DFT (r2SCAN) run on As₂LiO₇Sc in C2 finished: electrons per atom (filled shells, Sc 3d) = 1.1, band centre from the valence band top (filled shells, Sc 3d) = -2.67 eV, electrons per atom (filled shells, As 4s) = 0.5, band centre from the valence band top (filled shells, As 4s) = -8.32 eV, electrons per atom (filled shells, As 4p) = 1.2, band centre from the valence band top (filled shells, As 4p) = -4.50 eV
DFT (r2SCAN) run on F₅KNaNbO in P4/nmm finished: electrons per atom (filled shells, F 2p) = 5.6, band centre from the valence band top (filled shells, F 2p) = -2.14 eV
DFT (r2SCAN) run on Mn₂SnZr₂ in Cmmm finished: electrons per atom (filled shells, Zr 4d) = 3.3, band centre from the Fermi level (filled shells, Zr 4d) = -1.93 eV, electrons per atom (filled shells, Mn 3d) = 5.6, band centre from the Fermi level (filled shells, Mn 3d) = -2.98 eV, electrons per atom (filled shells, Sn 5s) = 1.4, band centre from the Fermi level (filled shells, Sn 5s) = -8.07 eV
r²SCAN+rVV10 run on C7H6CoN4 in C2/c finished: electrons per atom (filled shells, Co 3d) = 7.3, band centre from the valence band top (filled shells, Co 3d) = -2.10 eV, electrons per atom (filled shells, C 2p) = 2.8, band centre from the valence band top (filled shells, C 2p) = -5.35 eV, electrons per atom (filled shells, N 2p) = 3.4, band centre from the valence band top (filled shells, N 2p) = -5.03 eV
r²SCAN+rVV10 run on copper(I) iodide (CuI) in P3m1 finished: electrons per atom (filled shells, Cu 3d) = 9.9, band centre from the valence band top (filled shells, Cu 3d) = -1.77 eV, electrons per atom (filled shells, I 5p) = 5.4, band centre from the valence band top (filled shells, I 5p) = -3.53 eV
DFT (r2SCAN) run on HfVSn4 in I4/mcm finished: electrons per atom (filled shells, Hf 5d) = 3.1, band centre from the Fermi level (filled shells, Hf 5d) = -2.26 eV, electrons per atom (filled shells, V 3d) = 4.0, band centre from the Fermi level (filled shells, V 3d) = -1.39 eV, electrons per atom (filled shells, Sn 5s) = 1.5, band centre from the Fermi level (filled shells, Sn 5s) = -7.19 eV
DFT (r2SCAN) run on Ba₂GeMg₂Si in P6̄m2 finished: electrons per atom (filled shells, Ba 5p) = 6.0, band centre from the valence band top (filled shells, Ba 5p) = -13.87 eV, electrons per atom (filled shells, Ge 4s) = 1.7, band centre from the valence band top (filled shells, Ge 4s) = -7.79 eV, electrons per atom (filled shells, Ge 4p) = 4.4, band centre from the valence band top (filled shells, Ge 4p) = -1.42 eV
r²SCAN+rVV10 run on C₁₆H₁₂Ca₃N₂O₁₆ in P1̄ finished: electrons per atom (filled shells, C 2p) = 2.4, band centre from the valence band top (filled shells, C 2p) = -5.06 eV, electrons per atom (filled shells, O 2p) = 4.8, band centre from the valence band top (filled shells, O 2p) = -2.79 eV, electrons per atom (filled shells, N 2p) = 3.6, band centre from the valence band top (filled shells, N 2p) = -3.51 eV
DFT (r2SCAN) run on CuGdO₂ in P6₃/mmc finished: electrons per atom (filled shells, O 2p) = 5.0, band centre from the valence band top (filled shells, O 2p) = -3.50 eV
DFT (r2SCAN) run on CaIn₄Ni in Pmma finished: electrons per atom (filled shells, Ni 3d) = 8.9, band centre from the Fermi level (filled shells, Ni 3d) = -2.10 eV, electrons per atom (filled shells, In 5s) = 1.2, band centre from the Fermi level (filled shells, In 5s) = -5.82 eV, electrons per atom (filled shells, In 5p) = 2.3, band centre from the Fermi level (filled shells, In 5p) = -3.43 eV
r²SCAN+rVV10 run on Ag₃K₂P₂Rb in R3̄m finished: electrons per atom (filled shells, Rb 4p) = 6.0, band centre from the valence band top (filled shells, Rb 4p) = -11.99 eV, electrons per atom (filled shells, K 3p) = 6.0, band centre from the valence band top (filled shells, K 3p) = -14.33 eV, electrons per atom (filled shells, Ag 4d) = 9.8, band centre from the valence band top (filled shells, Ag 4d) = -4.24 eV
DFT (r2SCAN) run on IrLa₂Si₃ in Fmmm finished: electrons per atom (filled shells, La 5d) = 2.1, band centre from the Fermi level (filled shells, La 5d) = -2.51 eV, electrons per atom (filled shells, La 4f) = 0.2, band centre from the Fermi level (filled shells, La 4f) = -1.73 eV, electrons per atom (filled shells, Ir 5d) = 8.1, band centre from the Fermi level (filled shells, Ir 5d) = -2.64 eV
r²SCAN+rVV10 run on AsBa₆I₃Rh₂ in C2/m finished: electrons per atom (filled shells, As 4p) = 4.9, band centre from the valence band top (filled shells, As 4p) = -0.71 eV, electrons per atom (filled shells, I 5p) = 5.7, band centre from the valence band top (filled shells, I 5p) = -3.62 eV
DFT (r2SCAN) run on SrAl₃CmO₇ in Cmm2 finished: electrons per atom (filled shells, O 2p) = 5.2, band centre from the valence band top (filled shells, O 2p) = -2.45 eV
r²SCAN+rVV10 run on CsHoS₂ in R3̄m finished: electrons per atom (filled shells, Cs 5p) = 5.9, band centre from the valence band top (filled shells, Cs 5p) = -8.04 eV, electrons per atom (filled shells, Ho 5d) = 1.8, electrons per atom (filled shells, S 3p) = 4.9, band centre from the valence band top (filled shells, S 3p) = -1.43 eV
r²SCAN+rVV10 run on AmCl₆Cs₂ in I4/mmm finished: electrons per atom (filled shells, Cs 5p) = 6.0, band centre from the valence band top (filled shells, Cs 5p) = -6.56 eV, electrons per atom (filled shells, Am 6d) = 2.2, electrons per atom (filled shells, Am 5f) = 6.0, band centre from the valence band top (filled shells, Am 5f) = -1.40 eV, electrons per atom (filled shells, Cl 3p) = 5.4
r²SCAN+rVV10 run on GdSCl in P21/c finished: electrons per atom (filled shells, Gd 5d) = 1.7, electrons per atom (filled shells, Gd 4f) = 7.1, band centre from the valence band top (filled shells, Gd 4f) = -4.15 eV, electrons per atom (filled shells, S 3p) = 4.7, band centre from the valence band top (filled shells, S 3p) = -1.56 eV, electrons per atom (filled shells, Cl 3p) = 5.4
r²SCAN+rVV10 run on C29H32N4O4 in I-4 finished: electrons per atom (filled shells, N 2p) = 4.1, band centre from the valence band top (filled shells, N 2p) = -5.61 eV
DFT (r2SCAN) run on Rh2In2Ga in P4/mbm finished: electrons per atom (filled shells, Ga 4s) = 1.1, band centre from the Fermi level (filled shells, Ga 4s) = -7.13 eV, electrons per atom (filled shells, Ga 4p) = 1.9, band centre from the Fermi level (filled shells, Ga 4p) = -4.23 eV
DFT (r2SCAN) run on YAu2Ga2 in P4/nmm finished: electrons per atom (filled shells, Y 4d) = 2.0, band centre from the Fermi level (filled shells, Y 4d) = -2.40 eV, electrons per atom (filled shells, Au 5d) = 9.5, band centre from the Fermi level (filled shells, Au 5d) = -5.37 eV, electrons per atom (filled shells, Ga 4s) = 1.2, band centre from the Fermi level (filled shells, Ga 4s) = -6.93 eV
DFT (r2SCAN) run on Ce9Ni26P12 in P-6m2 finished: electrons per atom (filled shells, Ce 5d) = 2.6, band centre from the Fermi level (filled shells, Ce 5d) = -2.97 eV, electrons per atom (filled shells, Ce 4f) = 1.1, band centre from the Fermi level (filled shells, Ce 4f) = -0.85 eV, electrons per atom (filled shells, Ni 3d) = 8.8, band centre from the Fermi level (filled shells, Ni 3d) = -2.17 eV
DFT (r2SCAN) run on MgRh₄SnZn₂ in R3̄m finished: electrons per atom (filled shells, Rh 4d) = 8.7, band centre from the Fermi level (filled shells, Rh 4d) = -2.18 eV, electrons per atom (filled shells, Zn 3d) = 10, band centre from the Fermi level (filled shells, Zn 3d) = -6.91 eV, electrons per atom (filled shells, Sn 5s) = 1.3, band centre from the Fermi level (filled shells, Sn 5s) = -8.46 eV
DFT (r2SCAN) run on F₃KTl₂ in Immm finished: electrons per atom (filled shells, F 2p) = 5.7, band centre from the valence band top (filled shells, F 2p) = -2.55 eV
DFT (r2SCAN) run on Cu₂FePd₃ in Cmmm finished: electrons per atom (filled shells, Fe 3d) = 6.4, band centre from the Fermi level (filled shells, Fe 3d) = -3.98 eV, electrons per atom (filled shells, Pd 4d) = 9.4, band centre from the Fermi level (filled shells, Pd 4d) = -3.21 eV, electrons per atom (filled shells, Cu 3d) = 9.8, band centre from the Fermi level (filled shells, Cu 3d) = -2.27 eV